First-principles data

H_i in a-In-Zn-O (In:Zn = 1:3), 153-atom sample no. 3, Fermi level at the conduction band minimum, against ½H2 / HSE06 (relaxed in HSE06) (remark: a learned potential made the glass; the activation energy is too high, to judge by measurements) / lowest formation energy plus long-range migration barrier (charge +1) -0.15 eV
H_i in a-Sn-Zn-O (Sn:Zn = 1:1), 155-atom sample no. 4, Fermi level at the conduction band minimum, against ½H2 / HISS (remark: a learned potential made the glass; the activation energy is too high, to judge by measurements on In-Ga-Zn oxides) / lowest formation energy plus long-range migration barrier (charge +1) 0.46 eV